Calculated properties

alpha-Ti (uniaxially strained by +1.5% along [0001]) was studied in PET-OMAD-S (machine-learned potential), where its energy relative to the unstrained cell equals 1.654 meV/atom and its uniaxial stress, positive in tension equals 2.080 GPa.
orthorhombic AuAg₂CuIn₁₂ (space group Pmm2, orthorhombic) ((100)-plane biaxial strain: +0.8%) was studied in DFT (PBEsol) (remark: doubtful), where its energy relative to the unstrained cell equals 0.559 meV/atom.
orthorhombic Sb₂WO₆ (space group Aea2, orthorhombic) ((010)-plane biaxial strain: +3%) was studied in DFT (PBEsol), where its energy relative to the unstrained cell equals 5.478 meV/atom and its mean in-plane stress, positive in tension equals 1.850 GPa.
MgZnO2 (space group R-3m) (-3% uniaxial strain along [0001], other dimensions held) was studied in PBEsol+D3(BJ), where its energy relative to the unstrained cell equals 9.128 meV/atom and its uniaxial stress, positive in tension equals -10.79 GPa.
Within PET-OMAD-S (machine-learned potential), rhombohedral Pt₃Pb₂TeS (space group R3m, rhombohedral) (under uniaxial strain of -1.5% in the [0001] direction, other dimensions fixed) (remark: doubtful: it relaxed to a cell whose proportions differ from the given one's by over 8%) is found to have an energy relative to the unstrained cell of 1.387 meV/atom and a uniaxial stress, positive in tension of -1.423 GPa.
Within DFT (PBE), orthorhombic ordered K₀.₆Na₀.₄Cl (space group Immm, orthorhombic) (uniaxially strained by -0.5% along [010]) is found to have an energy relative to the unstrained cell of 0.089 meV/atom and a uniaxial stress, positive in tension of -0.204 GPa.
NbNO (space group I41md) (+2% uniaxial strain along [110], other dimensions held) was studied in PET-OMat-S (machine-learned potential), where its energy relative to the unstrained cell equals 5.024 meV/atom and its uniaxial stress, positive in tension equals 5.902 GPa.
trigonal LiScS₂ (space group P3m1, trigonal) ((0001)-plane biaxial strain: +1%) was studied in SevenNet-0+D3(BJ) (machine-learned potential), where its energy relative to the unstrained cell equals 0.735 meV/atom and its mean in-plane stress, positive in tension equals 0.545 GPa.
Within GFN1-xTB (tight binding), trigonal TiMoS₃Se (space group P3m1, trigonal) (uniaxially strained by -1% along [11-20]) (remark: doubtful: it relaxed to a cell whose proportions differ from the given one's by over 8%) is found to have an energy relative to the unstrained cell of 0.578 meV/atom and a uniaxial stress, positive in tension of -1.095 GPa.
Within Stillinger-Weber (force field), trigonal Cd₅ZnS₃Se₃ (space group P3m1, trigonal) ((0001)-plane biaxial strain: -1%) is found to have an energy relative to the unstrained cell of 2.101 meV/atom and a mean in-plane stress, positive in tension of -1.350 GPa.
rock-salt ScN (uniaxially strained by -2.4% along [110]) was studied in SevenNet-l3i5 (machine-learned potential), where its energy relative to the unstrained cell equals 7.439 meV/atom and its uniaxial stress, positive in tension equals -8.774 GPa.
CSi2 (space group C2/m) (-1.6% biaxial strain in the (100) plane) was studied in CHGNet 0.3.0 (machine-learned potential), where its energy relative to the unstrained cell equals 3.990 meV/atom and its mean in-plane stress, positive in tension equals -2.942 GPa.
orthorhombic Ta₂O₅ (space group Cmmm, orthorhombic) ((100)-plane biaxial strain: -1%) was studied in PET-OMat-S+D3(BJ) (machine-learned potential), where its energy relative to the unstrained cell equals 4.227 meV/atom and its mean in-plane stress, positive in tension equals -4.872 GPa.
Within DFT (r2SCAN), rhombohedral ordered RuGe₀.₂₅Si₀.₇₅ (space group R3, rhombohedral) (uniaxially strained by +0.75% along [0001]) is found to have an energy relative to the unstrained cell of 0.769 meV/atom and a uniaxial stress, positive in tension of 2.499 GPa.
monoclinic GaB₄P₅ (space group Cm, monoclinic) ([001], [010] shear strain component = +2.4%) was studied in DFT (PBE), where its energy relative to the unstrained cell equals 2.614 meV/atom and its shear stress equals 2.632 GPa.
Within MACE-MPA-0 (machine-learned potential), Fe13Mn3 (space group P4/mmm) (+1.5% biaxial strain in the (001) plane) is found to have an energy relative to the unstrained cell of 3.015 meV/atom and a mean in-plane stress, positive in tension of 2.799 GPa.